Simulation summary

Mo_5 cluster on the clean RuO$_{2}$(110) surface, most stable configuration found, no reaction with the surface / DFT (PBEsol) (remark: the same calculation in r2SCAN+rVV10 missed its lab check; includes a change of the slab's own moment; a larger cell may hold a lower, longer shape; rests on an intact structure that is metastable against reacting with the surface; the slab's magnetism may be an artefact) / energy released per atom when isolated adatoms aggregate into the cluster (positive if exothermic) 0.94 eV / reaction energy for cluster(N) → cluster(N−1) + isolated adatom, all adsorbed 1.53 eV